According to constrained RPA (on r2SCAN's bands without spin), Ca2BiCrO6 [Cmc21] (bands: r2scan) has a Hubbard parameter U of the frontier d bands in the constrained random-phase approximation of 3.8 eV, a JH (cRPA, frontier d bands) of 0.39 eV, a U/W (cRPA, frontier d bands) of 18.27 and a ratio of the intersite electron-transfer energy cost to the hopping-induced orbital broadening of 13.79.
According to constrained RPA (on r2SCAN's bands without spin), perovskite YVO3 [Pnma] (bands: r2scan) has a Hubbard parameter U of the frontier d bands in the constrained random-phase approximation of 3.6 eV, a JH (cRPA, frontier d bands) of 0.42 eV, a U/W (cRPA, frontier d bands) of 2.20 and a ratio of the intersite electron-transfer energy cost to the hopping-induced orbital broadening of 1.74.
According to constrained RPA (on r2SCAN's bands without spin), α-Sr2VO4 [I4/mmm] (bands: r2scan) has a Hubbard parameter U of the frontier d bands in the constrained random-phase approximation of 3.7 eV, a JH (cRPA, frontier d bands) of 0.42 eV, a U/W (cRPA, frontier d bands) of 1.50 and a ratio of the intersite electron-transfer energy cost to the hopping-induced orbital broadening of 1.40.
At the constrained RPA (on r2SCAN's bands without spin) level, MgVO3 [Cmcm] (bands: r2scan) shows a Hubbard parameter U of the frontier d bands in the constrained random-phase approximation of 3.9 eV, a U/W (cRPA, frontier d bands) of 5.24 and a ratio of the intersite electron-transfer energy cost to the hopping-induced orbital broadening of 5.13.